When Si3Ge3N8 (Pm) (+2.25% biaxial strain in the (010) plane, other dimensions held) is calculated with DFT (PBEsol), the average in-plane stress (tensile positive) is 10.81 GPa.
We ran DFT (PBEsol) on Ga3AsSb2 (I-4m2) ((001)-plane biaxial strain: +1.5%) and found that its average in-plane stress (tensile positive) is 1.247 GPa.
We ran DFT (PBE) on RuPt4 (I4/mmm) (+1.5% biaxial (001) strain at constant perpendicular cell length) and found that its average in-plane stress (tensile positive) is 7.890 GPa.
When Au3Ag3Sn2 (Amm2) (-3.6% biaxial strain in the (001) plane, other dimensions held) is calculated with DFT (PBE), the average in-plane stress (tensile positive) is -8.358 GPa.